Computed values

Compound; Case; Method; Remark; Result
nitrogen at the Σ9 (221)[1-10] symmetric tilt grain boundary in bcc molybdenum; one solute atom per 0.89 nm²; r2SCAN; this method missed its lab check; segregation energy from an interstitial site in bulk Mo (negative if bound) (most stable site) -2.38 eV
hydrogen at the coincidence-lattice interface of molybdenum (110) with the nitrogen-terminated (111) face of TiN; most stable interstitial site, one solute atom per 0.98 nm², matched at 14:13 surface cells, rotated by 0.8°, TiN strained by 0.2% and -2.7%; r2SCAN; "not checked against measurements; an idealized interface, with no sites tried inside the TiN"; segregation energy from an interstitial site in bulk Mo (negative if bound) -0.75 eV
N at the Mo(110)/bcc Ta(110) coincidence interface; one solute atom per 0.63 nm², matched at 9:8 surface cells, rotated by 19.5°, Ta strained by 1.1% and 1.1%; r2SCAN; "not checked against measurements; an idealized interface, with no sites tried inside the Ta; an atom of the conductor has entered the other material"; segregation energy from an interstitial site in bulk Mo (negative if bound) (most stable site) -2.20 eV